Calculated properties

formula, space group, case, method, remark, defect formation enthalpy ΔH_f [eV]
monoclinic Hf₃Nb₃TiC₇ (hafnium niobium titanium carbide), Cm, "neutral carbon self-interstitial (Cᵢ), 42-atom cell, from the pure elements", r²SCAN-L, doubtful: it includes the strain energy of another functional's geometry, 3.40
tetragonal SrPdRuGe₂ (strontium palladium ruthenium germanide), I-4m2, "neutral germanium vacancy defect (VGe), 25-atom cell, from the pure elements", r²SCAN-L, doubtful: it includes the strain energy of another functional's geometry, 2.44
trigonal intermetallic AuCu₂Sn₃, P-3m1, "neutral tin vacancy defect (VSn) (site 1 of 3), 36-atom cell, from the pure elements", PBEsol, -, 1.92
tetragonal intermetallic Ti₂NbAl₉, I4/mmm, "neutral aluminum on the niobium site (AlNb), 48-atom cell, from the pure elements", PET-MAD-S 1.6 (machine-learned potential), -, 2.52
triclinic Ba₈IrO₂ (barium iridium oxide), P-1, "neutral carbon at an interstitial site (Cᵢ), 33-atom cell, from the pure elements", HSE06, doubtful: it includes the strain energy of another functional's geometry, 1.87
trigonal Sn₅Ge₃Si₄, P3m1, "neutral germanium on the silicon site (GeSi) (site 1 of 4), 36-atom cell, from the pure elements", PET-MAD-S 1.6 (machine-learned potential), -, -0.18
monoclinic Cs₂BeO₂ (cesium beryllium oxide), C2/m, "neutral oxygen vacancy defect (VO) (next to 2 Be), 30-atom cell, from the pure elements", r²SCAN+rVV10, doubtful: it includes the strain energy of another functional's geometry, 6.10
SnGe5Se3Te3, Cm, "neutral Ge vacancy (site 1 of 5), 36-atom cell, from the pure elements", MS-PBEl, doubtful: it includes the strain energy of another functional's geometry, 0.54